formula & system & method & remark & result \\
\hline
nitrided SiO2 on Si(001) & Si atom (bonded to 3 O at 1.61 to 1.63 Å and 1 Se at 2.22 Å; bonded to the added Se; 1.7 Å into the amorphous SiO2 from the interface) at an N dangling bond (backed by two Si) with Se in place of the N (charge 0; 2.1 Å into the amorphous SiO2 from the interface) in a stack & r2SCAN ΔSCF on HSE06 geometries & atoms' shifts narrowly missed their lab check; one small model of the interface; the frozen core made Si's shifts 12% too large in test molecules; includes this model's interface dipole & core-level Si 2p binding-energy shift (relative to the mean line inside the Si without the defect) 3.44 eV \\
(Al, Nb) co-doped SrTiO$_3$ perovskite (1 Al and 1 Nb on Ti sites per 4 f.u.) & lowest in energy of the arrangements tried, relaxed to σ$_{ij}$ = 0, P4/m space group & r2SCAN+rVV10 & not checked against measurements & mean bond length of Ti 1.957 Å; shortest bond of Ti 1.934 Å; effective coordination number of Ti 6; largest displacement of Ti from its ideal site 0.00 Å; largest displacement of O from its ideal site 0.35 Å \\
carbon occupying one selenium site in a single layer of 2H-WSe$_2$ in vacuum with both in-plane lattice constants expanded by 2% & - & r2SCAN+rVV10 & such values missed their lab check & transition level above valence band (0/-1) 1.18 eV; transition level below conduction band (0/-1) 0.27 eV; transition level relative to the vacuum level (0/-1) -4.25 eV \\
amorphous indium gallium oxide (2:1 In:Ga) with one O replaced by N & O site, d(Ga–O) = 1.86, 1.94 Å and d(In–O) = 2.26 Å in the defect-free cell & DD-PBE0 & a learned potential made the glass; not checked against measurements, and a related check on crystals missed; one site in one model & reaction energy of filling the O vacancy (negative if favourable) (from ½N2, charge 0 when empty and -1 when filled, Fermi level at the conduction band minimum) -0.77 eV; reaction energy of filling the O vacancy (negative if favourable) (from ½N2, charge +2 when empty and -1 when filled, Fermi level at the conduction band minimum) 0.21 eV \\
AlH(CH$_3$)$_2$Cl* + Ir(CO)$_3$* → Al(CH$_3$)$_2$Cl* + IrH(CO)$_3$* on IrAl(110) (Al/Ir termination) & - & harmonic transition-state theory on RPBE//rev-vdW-DF2 & a bond is so stretched that an adsorbate may be little more than its pieces & log10 of the forward rate constant in s⁻¹ (200 °C, per site at unit coverages) 1.0; log10 of the forward rate constant in s⁻¹ (300 °C, per site at unit coverages) 3.1; log10 of the forward rate constant in s⁻¹ (400 °C, per site at unit coverages) 4.5 \\
reaction Zr(CH2)* → Zr* + CH2* on Si-terminated ZrSi2(021) (axes c < a < b) & - & rev-vdW-DF2 & this method missed its lab check & activation barrier from the adsorbed reactant 0.83 eV \\
amorphous mixed oxide of indium, gallium and zinc in the atomic proportions 2:1:1 & In atom (bonded to 6 O at 2.08 to 2.42 Å), quenched sample no. 2, free of defects & HSE06 on r2SCAN geometries & such values missed their lab check, which had only other elements; a learned potential made the glass & quadrupole coupling C_Q of ¹¹⁵In 300 MHz \\
gaseous POI & name: iodooxophosphorus & binary-encounter-Bethe (BEB) theory on Hartree-Fock orbitals with an ωB97M-V threshold & not checked against measurements & total electron-impact ionization cross section at 70 eV 9.13 Å²; total electron-impact ionization cross section at 100 eV 8.64 Å²; total electron-impact ionization cross section at 200 eV 6.61 Å²; total electron-impact ionization cross section at 500 eV 3.78 Å²; total electron-impact ionization cross section at 1000 eV 2.27 Å² \\
reaction FeS$_2$(g) → FeS(g) + S(g) & - & PBE0-D3(BJ)//ωB97X-D3(BJ) & not checked against measurements; a ground state's spin is unsure & bond dissociation energy at 0 K 2.87 eV \\
amorphous Si3N4 with 4.3 NH2 and 4.3 NH per nm² & reaction Mo(CO)6 → Mo(CO)5* + CO at a full inhibitor layer of acetic acid (bound by AcOH + NH2* → C2H3O2* + NH3; 4.3 per nm²), 1.16 nm² cell, gas at 10 Pa & transition-state theory on r2SCAN+rVV10 & not checked against measurements; its edge-sharing tetrahedra may be unusually reactive; one patch of a glass that a learned potential made; the slab has a lower form; with estimated vibrations & log10 of the prefactor of the reaction from the adsorbed state in s⁻¹ (250 °C) 12.2; log10 of the rate constant of the reaction from the adsorbed state in s⁻¹ (250 °C) -6.2 \\
dissociation of adsorbed Al(CH$_3$)F$_2$ into adsorbed Al(CH$_3$)F and F on Mo(321) & - & harmonic transition-state theory on optB88-vdW//rev-vdW-DF2 & the same calculation in rev-vdW-DF2 missed its lab check on barriers & log10 of the forward rate constant in s⁻¹ (200 °C) 9.9; log10 of the forward rate constant in s⁻¹ (300 °C) 10.5; log10 of the forward rate constant in s⁻¹ (400 °C) 10.9; log10 of the backward rate constant in s⁻¹ (300 °C, per site at unit coverages) 8.8; log10 of the reaction probability per collision from the gas (300 °C) 0.0 \\
decomposition of adsorbed Ta((CH$_3$)$_3$CN)(NH) to adsorbed Ta(NH) and (CH$_3$)$_3$CN on the nitrogen-terminated (10$\bar{1}$1) surface of ε-TaN & - & rev-vdW-DF2 & the saddle has no imaginary mode on a rigid slab & Ta-N distance in the transition state (breaking bond) 3.05 Å; net Bader charge on the adsorbate in the transition state -0.26 e; zero-point correction to the forward barrier -0.02 eV \\
C$_2$H$_4$ on bare C54-phase TiSi$_2$(001) & undissociated, 0.64 molecules/nm² & r2SCAN+rVV10 & the thin slab distorts; the surface is metastable, as it has a lower form & net Bader charge on the adsorbate -1.41 e; work function change on adsorption -0.13 eV \\
orthorhombic (oIII, Pca2_1) Hf$_{0.25}$Zr$_{0.75}$O$_2$ with 4.69% of its oxygen sites left vacant without charge compensation & stress-free, Zr$_{24}$Hf$_8$O$_{61}$ SQS supercell, one configuration & r²SCAN & not checked against measurements & lattice constant a 5.272 Å; lattice constant b 5.065 Å; lattice constant c 5.060 Å \\
bare Ru(0001) & reaction Ru(C6H6)(chd) → Ru(chd)* + C6H6* (Ru(C6H6)(chd) = (benzene)(1,3-cyclohexadiene)ruthenium) at a full inhibitor layer of aniline (bound by aniline → C6H6N* + ½ H2; 1.9 per nm²), 1.57 nm² cell & rev-vdW-DF2//r2SCAN+rVV10 & not checked against measurements; from a constrained structure, not a true saddle; the inhibitors move aside, over an unknown barrier; the top may be a constrained point on the way into the layer & transition-state energy (relative to the separated reactants) 0.48 eV; shift of the transition-state energy by the inhibitor (inhibited less uninhibited surface, each at its best site) 3.04 eV \\
one HCl molecule on free-standing monolayer h-BN with a ten-atom hole (two fused rings) whose 8 rim atoms each carry one H & the relaxed defect's two sides differ, and one is called the upper & transition-state theory on HSE06-D3(BJ) on r2SCAN+rVV10 geometries & not checked against measurements; rough, by a factor of ten or more; no tunnelling & log10 of the rate of crossing the barrier through the sheet in s⁻¹ (per opening, from the gas at 1 bar, 25 °C) -0.3; log10 of the rate of crossing the barrier through the sheet in s⁻¹ (per opening, from the gas at 1 bar, 400 °C) 3.1 \\